At the r²SCAN+rVV10 level, trigonal Sn3Pt2PdHf3 (P3m1) shows a formation energy of -0.98 eV/atom.

According to PBEsol, trigonal LaCa2N2 (P-3m1) has a phonon-limited resistivity at 300 K along the best direction of 15.16 μΩ cm, a ratio of the highest to the lowest resistivity by direction of 30.68, a phonon-limited resistivity at 77 K by Ziman's formula of 2.27 μΩ cm, a rise of the phonon-limited resistivity with temperature at 300 K of 0.39 % per K, a Drude lifetime of the electrons at 300 K of 49.1 fs and a plasma energy in PBEsol of 2.11 eV.